formula  case  method  remark  QTAIM charge of the attacked Ti center [e]  Bader charge of the leaving oxygen [e]
non-crystalline TiO2  reaction Ti-O + H2 → Ti-H + H-O of one molecule with one Ti-O bond, at one 1.83 Å bond picked for a low transition state, with the attacked Ti bonded to 6 O, and the leaving O to 2 Ti at an angle of 146° to the bond, before the molecule comes  r²SCAN+rVV10  a learned potential made the glass  2.32  -1.08